DFT results

Q: What does WC give for a (0001) surface slab of intermetallic Rb3Bi (roughly 12 angstroms thick)?
A: The VBM depth below vacuum is 2.2 eV.

Q: What does PW91 give for tetragonal magnesium cadmium oxide MgCdO2(110) surface (space group P4/mmm) (t_film = 4.6 Å)?
A: The VBM depth below vacuum is 4.4 eV.

Q: What does r2SCAN+D3(BJ) give for rock-salt LiCl(001) surface (space group Fm-3m) (t_film = 15.4 Å)?
A: The VBM depth below vacuum is 7.4 eV.

Task: estimate the r2SCAN result for rhombohedral magnesium cadmium zinc sulfide MgCdZn3S5(11-20) surface (space group R3m) (t_film = 3.8 Å).
Answer: VBM depth below vacuum 6.3 eV

Q: What does LDA give for antifluorite K2S(111) surface (t_film = 4.3 Å)?
A: The VBM depth below vacuum is 2.9 eV.

Task: estimate the HSE06@PBE result for a sheet of SnSSe (space group P-3m1) (1 layer) (remark: doubtful).
Answer: VBM depth below vacuum 6.8 eV

Task: estimate the WC result for monoclinic Bi2Sb2Se3Te3(010) surface (space group Cm) (t_film = 8.4 Å).
Answer: VBM depth below vacuum 5.2 eV

Q: What does PBE give for rhombohedral Li4SSe(11-20) surface (space group R-3m) (t_film = 6.2 Å)?
A: The VBM depth below vacuum is 5.2 eV.

Task: estimate the r2SCAN result for monoclinic hafnium tin oxide HfSnO4(100) surface (space group C2/m) (t_film = 5.3 Å).
Answer: VBM depth below vacuum 6.2 eV

Task: estimate the PBE result for orthorhombic SiGe(100) surface (space group Pmma) (d_slab = 9.8 Å, hydrogen termination).
Answer: VBM depth below vacuum 4.5 eV

Q: What does HSE06@PBE give for the (110) surface of BN (space group F-43m) (15.3 Å film)?
A: The VBM depth below vacuum is 7.6 eV.

Task: estimate the r2SCAN+rVV10 result for a two-dimensional (2D) nanosheet of monoclinic Mo2S3Se (space group Cm) (number of layers: 2) (remark: doubtful).
Answer: VBM depth below vacuum 5.9 eV

Q: What does PBE+D3 give for a two-dimensional (2D) nanosheet of trigonal CdGeI6 (space group P312) (number of layers: 3)?
A: The VBM depth below vacuum is 6.0 eV.

Task: estimate the PBEsol result for rhombohedral Li4NCl(11-20) surface (space group R-3m) (t_film = 5.4 Å).
Answer: VBM depth below vacuum 3.0 eV

Task: estimate the PBE0@PBE result for monoclinic GeSi3(001) surface (space group P2/m) (d_slab = 6.7 Å, hydrogen termination).
Answer: VBM depth below vacuum 5.3 eV

Task: estimate the LDA result for trigonal tin germanide SnGe2(11-20) surface (space group P-3m1) (d_slab = 8.6 Å, hydrogen termination).
Answer: VBM depth below vacuum 4.4 eV